First-principles data

reaction Rh(CH2CHCHCH2)(Cp)* + O* → Rh(Cp)* + CH2CHCHCH2O* on Rh(211) precovered with 7.9 O per nm², surface cell area 1.78 nm²
functional: RPBE//rev-vdW-DF2
remark: the layer rearranges into a higher form than its reference, and a lower one may exist; the clean surface's value is doubtful; the clean surface's cell may differ in width
difference in gas-referenced transition-state energy between the covered and clean surfaces (covered − clean): 3.38 eV